Simulation summary

| crystal | symmetry | theory | remark | result |
|---|---|---|---|---|
| CsCl-type TiRu | - | GGA-PBEsol | - | c$_{44}$ 93.66 GPa; ν$_{VRH}$ 0.286; aggregate compressional wave velocity V$_{P}$ 6.672 km s⁻¹; polycrystalline transverse sound velocity 3.651 km s⁻¹; Debye temperature from elastic constants 501.6 K |
| TiAgCuAl | P4mm | EAM (force field) | - | c$_{44}$ 47.83 GPa; ν$_{VRH}$ 0.359; aggregate compressional wave velocity V$_{P}$ 4.765 km s⁻¹; polycrystalline transverse sound velocity 2.234 km s⁻¹; Debye temperature from elastic constants 296.3 K |
| Ga$_{3}$Sb$_{2}$As | I$\bar{4}$m2, No. 119 | PET-OMAD-S (machine-learned potential) | - | c$_{44}$ 39.44 GPa; ν$_{VRH}$ 0.261; empirical-model Hv 4.537 GPa; aggregate compressional wave velocity V$_{P}$ 4.107 km s⁻¹; polycrystalline transverse sound velocity 2.335 km s⁻¹; Debye temperature from elastic constants 259.2 K |
| Hf$_{2}$TaWN$_{2}$ | P4mm, No. 99 | PET-OMat-S (machine-learned potential) | - | c$_{44}$ 65.07 GPa; ν$_{VRH}$ 0.317; aggregate compressional wave velocity V$_{P}$ 4.559 km s⁻¹; polycrystalline transverse sound velocity 2.360 km s⁻¹; Debye temperature from elastic constants 324.8 K |
| TiTaVC$_{2}$ | R3m, No. 160 | PET-OMat-S (machine-learned potential) | doubtful: the cell is unstable against strain in DFT | c$_{44}$ 76.32 GPa; ν$_{VRH}$ 0.272; aggregate compressional wave velocity V$_{P}$ 6.324 km s⁻¹; polycrystalline transverse sound velocity 3.539 km s⁻¹; Debye temperature from elastic constants 515.9 K |
| Li$_{2}$CaPbO$_{4}$ | I$\bar{4}$2m, No. 121 | GGA-PBEsol | - | c$_{44}$ 22.43 GPa |
| BAl$_{2}$P$_{2}$As | P3m1, No. 156 | PET-MAD-S 1.6 (machine-learned potential) | - | c$_{44}$ 54.23 GPa; ν$_{VRH}$ 0.234; empirical-model Hv 9.103 GPa; aggregate compressional wave velocity V$_{P}$ 7.551 km s⁻¹; polycrystalline transverse sound velocity 4.448 km s⁻¹; Debye temperature from elastic constants 556.8 K |
| TiAgIr2 | P4/mmm | PET-OMAD-S (machine-learned potential) | - | c$_{44}$ 142.9 GPa; ν$_{VRH}$ 0.286; aggregate compressional wave velocity V$_{P}$ 5.126 km s⁻¹; polycrystalline transverse sound velocity 2.807 km s⁻¹; Debye temperature from elastic constants 381.4 K |